Crystal	Space group	Case	Method	Remark	E_f [eV]
orthorhombic MgCd3O4	Cmmm	neutral cadmium-site vacancy (V_Cd) (site 1 of 2), 32-atom cell, chemical potentials of the pure elements	SCAN	doubtful: it includes the strain energy of another functional's geometry	3.45
monoclinic In3Al2NP4	Cm	neutral aluminum-site vacancy (V_Al) (next to 1 N), 30-atom cell, chemical potentials of the pure elements	HSE06	doubtful: it includes the strain energy of another functional's geometry	4.14
Nb15In	Pm-3m	neutral Nb vacancy (site 2 of 4), 32-atom cell, Nb-rich	PBEsol	-	2.66
tetragonal Zr3NbAl12	P4mm	neutral zirconium-site vacancy (V_Zr) (site 1 of 3), 64-atom cell, chemical potentials of the pure elements	HSE06	doubtful: it includes the strain energy of another functional's geometry	2.81
trigonal HfNiCuIn	P-3m1	neutral antisite nickel on the copper sublattice (Ni_Cu), 32-atom cell, chemical potentials of the pure elements	HSE06	doubtful: it includes the strain energy of another functional's geometry	-0.41
tetragonal Y2Pt4CuGe3	P-4m2	neutral platinum-site vacancy (V_Pt) (site 2 of 3), 30-atom cell, chemical potentials of the pure elements	SG4	doubtful: it includes the strain energy of another functional's geometry	1.31
trigonal AgAl5	P3m1	neutral aluminum self-interstitial (Al_i), Al-rich environment, 48 atoms per supercell	r2SCAN+SOC	doubtful: it includes the strain energy of another functional's geometry	2.31
orthorhombic Zr2IBr5	Amm2	neutral bromine-site vacancy (V_Br) (site 2 of 3), 32-atom cell, chemical potentials of the pure elements	rVV10	-	3.87